Calculated properties

Crystal	Symmetry	Theory	Result
Li3YU2Te6	C2/m, no. 12	r2SCAN+rVV10	magnitude of the U spin magnetic moment with spin-orbit coupling 2.60 Bohr magnetons
YBi2FeO6	R3, no. 146	r2SCAN+U	magnitude of the Fe spin magnetic moment with spin-orbit coupling 3.98 Bohr magnetons
MnAg2Au8	C2/m, no. 12	r²SCAN	magnitude of the Mn spin magnetic moment with spin-orbit coupling 4.33 Bohr magnetons; net spin magnetisation including spin-orbit coupling 4.48 μB per formula unit
MgNi2-type HfFe2	-	r²SCAN	magnitude of the Hf spin magnetic moment with spin-orbit coupling 0.57 Bohr magnetons; magnitude of the Fe spin magnetic moment with spin-orbit coupling 2.49 Bohr magnetons; net spin magnetisation including spin-orbit coupling 3.73 μB per formula unit
Li6PuO6	R-3m, no. 166	r2SCAN+U	magnitude of the Pu spin magnetic moment with spin-orbit coupling 1.98 Bohr magnetons
Gd3BiO4Br4	Amm2, no. 38	r2SCAN+rVV10	magnitude of the Gd spin magnetic moment with spin-orbit coupling 6.82 Bohr magnetons
PuAu2Zn	R-3m, no. 166	r²SCAN	magnitude of the Pu spin magnetic moment with spin-orbit coupling 4.69 Bohr magnetons; net spin magnetisation including spin-orbit coupling 0.00 μB per formula unit
La3AcCu2O8	P4mm, no. 99	r2SCAN+U	magnitude of the Cu spin magnetic moment with spin-orbit coupling 0.55 Bohr magnetons
Pd2Pt3Ag	P4/mmm, no. 123	r²SCAN	magnitude of the Pd spin magnetic moment with spin-orbit coupling 0.17 Bohr magnetons; net spin magnetisation including spin-orbit coupling 0.75 μB per formula unit
NiPd4Au	Pmmm, no. 47	r²SCAN	magnitude of the Ni spin magnetic moment with spin-orbit coupling 1.20 Bohr magnetons; net spin magnetisation including spin-orbit coupling 1.89 μB per formula unit
LiTlFe2Cl8	C2/m, no. 12	r2SCAN+U+rVV10	magnitude of the Fe spin magnetic moment with spin-orbit coupling 3.89 Bohr magnetons; magnitude of the Cl spin magnetic moment with spin-orbit coupling 0.14 Bohr magnetons
Ti4PdBi	C2/m	r²SCAN	magnitude of the Ti spin magnetic moment with spin-orbit coupling 0.12 Bohr magnetons; net spin magnetisation including spin-orbit coupling 0.62 μB per formula unit